Simulation summary

According to DFT-HSE06, defect complex V_O + 2 F near the heterointerface of an amorphous HfO<sub>2</sub> film on amorphous SiO<sub>2</sub> (depth in a-HfO<sub>2</sub> = 2.0 Å, relative to interface 1) (remark: one site in one model; not checked against measurements) has a binding energy of 2 F atoms relative to separate interstitials 4.7 Å into amorphous HfO<sub>2</sub> (positive if bound), Fermi level at the amorphous HfO<sub>2</sub> conduction-band edge of -2.54 eV.